Q: What does DFT-PBEsol give for the band of the Si-F stretch of F bonded to Si (mixed with the antisymmetric Si-N stretch of NH bonded to two Si; motion of the slab's own bonds; 9 modes per cell) on β-Si3N4(0001) with 6.0 F and 6.0 NH per nm² (cell covering 1.5 square nanometres) (remark: such values missed their lab check in r2SCAN+rVV10)?
A: The intensity-weighted mean harmonic frequency is 858 1/cm.

Task: estimate the RPBE result for Re4/Cu(111) (adsorption only, no surface reaction) (remark: the same calculation in r2SCAN+rVV10 missed its lab check).
Answer: energy difference between heaped or upright and flat-lying structures (former minus latter) 1.31 eV